Q: What does DFT (r2SCAN) give for V_S^{0} (site 1 of 5) in a sheet of In2Ga4SeS5 (36-atom supercell, elemental reference states)?
A: The formation enthalpy is 3.53 eV.

Q: What does DFT-PBEsol give for WSiC2 (P3m1, trigonal)?
A: The frequency of the lowest Γ-point optical mode (negative values denote imaginary frequencies) is 147.6 cm⁻¹.